Calculated properties

Q: What does r2SCAN give for strontium magnesium silicide (Sr5Mg19Si12) in P-62m, hexagonal?
A: The minimum magnesium–silicon bond distance d_min is 2.55 Å and the minimum strontium–silicon bond distance d_min is 3.36 Å.